We ran DFT (r2SCAN) on β-MnO2 in P42/mnm and found that its magnetization M is 0.0 Bohr magnetons per atom. We ran DFT (r2SCAN) on the Ag<sub>2</sub>HgGeSeS<sub>3</sub>(230) surface in Pmn2<sub>1</sub>, #31 (remark: perhaps lowered by a distortion) and found that its specific surface energy is 0.2 J m⁻². When Ag<sub>2</sub>GeTeS<sub>2</sub> in Cc, #9 is calculated with DFT (r2SCAN), the volume per atom is 25 Å³ per atom. We ran r²SCAN, with independent particles on CoIn<sub>2</sub>Ga<sub>6</sub> in Fm-3m, #225 and found that its k (film, λ = 193 nm) is 2.22 and its index of refraction of the film at 193 nm is 0.31. We ran DFT (r2SCAN) on TlReO4 in I41/a and found that its D<sub>calc</sub> is 6.89 g cm⁻³, its decomposition energy ΔE<sub>d</sub> (compound minus competing phases) is -171 meV/atom and its cohesive energy per atom is 5.16 eV atom⁻¹. Experiment gives TlReO4 (phase not stated) a density of 6.89 g/cm³. When ordered Sr<sub>0.75</sub>Ca<sub>0.25</sub>O in Imm2, #44 is calculated with DFT (r2SCAN), the volume per atom is 19 Å³ per atom. When Bi2SiO5 in Cmc21 is calculated with DD-r²SCANH with spin-orbit coupling, the computed bandgap is 4.6 eV. When the (112) surface of Al2BiAs in P-4m2 is calculated with r²SCAN+rVV10, the ionization energy is 4.9 eV. When Li<sub>2</sub>VF<sub>6</sub> in P4<sub>2</sub>/mnm, #136 is calculated with Boltzmann equation in r²SCAN+U (remark: without scattering by spins), the r2SCAN+U Boltzmann-transport phonon thermal conductivity anisotropy factor (highest/lowest direction) at T = 300 K is 1.22, the r2SCAN+U BTE phonon thermal conductivity κ<sub>ph</sub> in the direction of poorest heat conduction at 300 K is 2.41 W/m·K and the average lattice thermal conductivity at 300 K (r2SCAN+U) is 2.80 W/m·K. When LiLa<sub>4</sub>GaO<sub>8</sub> in Cmmm, #65 is calculated with hybrid DFT (HSE06), the volume per atom is 13 Å³ per atom. When Mg<sub>3</sub>SeS<sub>2</sub> in P-3m1, #164 is calculated with DFT (r2SCAN), the volume per atom is 18 Å³ per atom. We ran HSE06, on the structure from r²SCAN, of the electrons alone, at long wavelengths on tetragonal CsN3 in I4/mcm and found that its Δn (HSE06) is 0.175 and its n (HSE06) is 1.588. When La<sub>2</sub>Th<sub>3</sub> in R-3m, #166 is calculated with Ziman's formula (on r²SCAN's electron-phonon coupling, with PBEsol's spin-orbit correction), the temperature coefficient of the phonon-limited resistivity at 300 K (r2SCAN, with any spin-orbit correction) is 0.338 % per K. We ran Boltzmann equation in r²SCAN on Sr<sub>4</sub>LaO(BO<sub>3</sub>)<sub>3</sub> in Cm, #8 and found that its relative coherence contribution to the lattice thermal conductivity at 300 K (BTE, r2SCAN) is 32.00 %, its lattice thermal conductivity anisotropy κ<sub>max</sub>/κ<sub>min</sub> at 300 K (r2SCAN) is 1.33, its κ<sub>lat</sub> along the lowest-conductivity axis (T = 300 K, r²SCAN) is 1.03 W/m·K, its average frequency-normalised phonon broadening at 300 K at the r2SCAN level is 5.6 % and its isotropic average of the lattice thermal conductivity tensor at 300 K (Boltzmann transport, r2SCAN meta-GGA) is 1.17 W/m·K. We ran linear response in r²SCAN on ScNbGaC in P6<sub>3</sub>mc, #186 and found that its electron-phonon coupling constant λ is 0.33. When Sr5In2Bi6 in Pbam is calculated with DFT (r2SCAN), the shear modulus G is 20 GPa and the E is 49 GPa.